Crystal, System, Theory, Remark, Result
"Si-C scission of SiF3-CH2Cl by OH⁻ in water, modelling a low-k film before or after plasma exposure", "3 further explicit waters, etchant at 1 mol/L, associative path", r2SCAN-D4/SMD//B3LYP-D4, this method missed its lab check; the change with temperature is unreliable, log10 of the pseudo-first-order Eyring rate constant per bond in s⁻¹ at 80 °C and 1 mol/L etchant -3.8
HF-mediated Si–O bond scission in the SiO2 model cluster SiF3-OSi(OH)3 in water, "2 further explicit waters, etchant at 1 mol/L, associative path", ωB97M-V/C-PCM//B3LYP-D4, this method missed its lab check; the change with temperature is unreliable, log10 of the pseudo-first-order Eyring rate constant per bond in s⁻¹ at 80 °C and 1 mol/L etchant 3.0
neutral aqueous hydrolysis of GeH2(SiH3)–SiH3 (a cluster mimicking SiGe) at the Ge–Si bond, "4 further explicit waters, in pure water, direct path with no adduct", PBE0-D3(BJ)/SMD//B3LYP-D4, this method missed its lab check; the change with temperature is unreliable; a structure keeps a stray imaginary mode; ωB97M-V's barriers for Ge and SiGe are far above those from measured etch rates, log10(k_Eyring/s⁻¹) per bond at 80 °C in pure water -17.6; log10(k_Eyring/s⁻¹) per bond at 160 °C in pure water -13.3
the aqueous oxidation of the Si-B bond of SiH2(OH)-BH3⁻ (a cluster model of boron-doped silicon) by H2O2 with HCl, "3 further explicit waters, etchant at 1 mol/L, its parts already together, one-step oxidation", PBE0-D3(BJ)/SMD//B3LYP-D4, this method missed its lab check; the change with temperature is unreliable; another of the molecules may react from a side branch more easily; a lower path may exist, log10 of the per-bond transition state theory rate in s⁻¹ at 80 °C with 1 M preformed etchant complex -2.4
two-HF pathway for Si–O cleavage in the Si(OSiH3)3-OSiH3 model of SiO2 in aqueous solution, "3 further explicit waters, etchant at 1 mol/L, its parts already together, associative path", r2SCAN-D4/SMD//B3LYP-D4, this method missed its lab check; the change with temperature is unreliable, log10 of the per-bond transition state theory rate in s⁻¹ at 80 °C with 1 M preformed etchant complex 1.8
"aqueous Ge(OGeH3)(OH)2-OGeH3 + HF + H3O⁺ reaction (Ge–O cleavage, GeO2 cluster model)", "3 further explicit waters, etchant at 1 mol/L, its parts already together, associative path", ωB97M-V/C-PCM//B3LYP-D4, this method missed its lab check; the change with temperature is unreliable, log10 of the per-bond transition state theory rate in s⁻¹ at 80 °C with 1 M preformed etchant complex 5.5
"B(OH)2-OSi(OH)3 + HF reaction in water (B–O cleavage, borosilicate glass cluster model)", "6 further explicit waters, etchant at 1 mol/L, associative path", r2SCAN-D4/SMD//B3LYP-D4, this method missed its lab check; the change with temperature is unreliable, log10 of the pseudo-first-order Eyring rate constant per bond in s⁻¹ at 80 °C and 1 mol/L etchant 6.3
HO2⁻-induced W–O scission in WO2(OH)-OWO2OH (a cluster mimicking WO3) in aqueous medium via a pathway that preserves the reagent's O–O bond, "3 further explicit waters, etchant at 1 mol/L, a path on which the metal first binds the new group", LC-ωPBE-D3(BJ)/SMD//B3LYP-D4, "this method missed its lab check; the change with temperature is unreliable; the metal has fewer neighbors than in many solids, so may react far more easily than its film; the metal may hold too few waters; ωB97M-V's barriers on metals are below measured ones; forms with a further bridge, which can be much lower, were left out", log10 of the pseudo-first-order Eyring rate constant per bond in s⁻¹ at 80 °C and 1 mol/L etchant 5.8